Calculated properties

Task: estimate the binary-encounter-Bethe (BEB) theory on Hartree-Fock orbitals with an ωB97M-V threshold result for gaseous NiHCl (name: chlorohydridonickel) (remark: not checked against measurements).
Answer: electron-impact ionization rate constant (Maxwellian EEDF, T_e = 2 eV) 1.5e-16 m³/s

Task: estimate the LAK on r²SCAN geometries result for an In atom (bonded to 5 O; 3.51 Å from the defect) at an O vacancy (charge +2; the missing O was bonded to 1 In and 3 Ga; nearest metals Ga at 2.2 Å, Ga at 2.3 Å, Ga at 2.3 Å, In at 2.7 Å and Ga at 3.0 Å) in amorphous ternary oxide containing indium and gallium in a mole ratio of 1 to 1 (remark: such values missed their lab check, which had only other elements; a learned potential made the glass).
Answer: C_Q(¹¹⁵In) 259 MHz